formula & case & theory & remark & xenon partial charge from Bader analysis [e] & maximum atomic displacement of the glass [Å] & strain energy E_strain of the host glass [eV] \\
\hline
amorphous SiO2 with one OH group to six Si (modelled as Si36O75H6) & one Xe atom, at one cell's bottleneck, in a ring of 12 Si and 12 O atoms, centred 2.36 Å from the nearest atom of the undisturbed glass, closest contact Xe to O 2.89 Å, at the transition state & r2SCAN+rVV10 & the glass is a bond-switching model & 0.05 & 0.96 & 0.59 \\